1. freestanding (001)-oriented monoclinic HfO2 (P21/c) thin film with a thickness of 6 cation layers, 2×1 cell, bare, doped with 1 Ba for Hf and 1 O vacancy per 53 Å² cell, dopants in the second cation layer: PBEsol on r2SCAN+rVV10 geometries (remark: the same calculation in r2SCAN+rVV10 missed its lab check) energy change on moving Ba out of the middle of the film, negative if favorable -1.415 eV per Ba